Simulation summary

We ran RPBE on Ti/Co(0001) (single adatom, 1.5% biaxial compression) and found that its nearest-neighbor Co distance at the lowest-energy site is 2.27 Å, its z_ad − z_top(clean) at the lowest-energy site is 1.72 Å, its Bader charge in the most favourable adsorption site is 0.96 e and its magnitude of the adatom's Hirshfeld magnetic moment (spin only) at the lowest-energy site is 1.12 μB.